DFT-r2SCAN run on AgIrPt₄Al₈ (space group P2/m, No. 10) finished: mean distance from the Ag site to its 14 nearest neighbours = 2.825 Å